First-principles data

Hf2ZnIn (P4/mmm) was studied in r2SCAN (remark: doubtful), where its avg. Fermi velocity vF equals 3.123 10⁵ m/s. Within r2SCAN, trigonal AgInSe2 (#156) (remark: doubtful) is found to have an avg. Fermi velocity vF of 2.777 10⁵ m/s. Within HSE06, cubic YScAgCu (#216) (remark: doubtful) is found to have an avg. Fermi velocity vF of 5.340 10⁵ m/s. Y2C electride was studied in HSE06, where its avg. Fermi velocity vF equals 2.260 10⁵ m/s. tetragonal CaLa (#129) was studied in WC (remark: doubtful), where its avg. Fermi velocity vF equals 2.958 10⁵ m/s. Within HSE06, BaSr2Zn (P4mm) (remark: doubtful) is found to have an avg. Fermi velocity vF of 3.440 10⁵ m/s. rhombohedral BaPt3 (#166) was studied in HSEsol+SOC (remark: doubtful), where its avg. Fermi velocity vF equals 5.884 10⁵ m/s. tetragonal Zn3Al (#123) was studied in LDA (remark: doubtful), where its avg. Fermi velocity vF equals 11.85 10⁵ m/s. BaSrPt (P3m1) was studied in r2SCAN-L (remark: doubtful), where its avg. Fermi velocity vF equals 3.949 10⁵ m/s. CsCl-type CaPd (#221) was studied in r2SCAN-L (remark: doubtful), where its avg. Fermi velocity vF equals 6.683 10⁵ m/s. tetragonal TaNb2Al (#123) was studied in HSE06 (remark: doubtful), where its avg. Fermi velocity vF equals 4.199 10⁵ m/s. hexagonal PtTe (#194) was studied in PBEsol (remark: doubtful), where its avg. Fermi velocity vF equals 6.531 10⁵ m/s.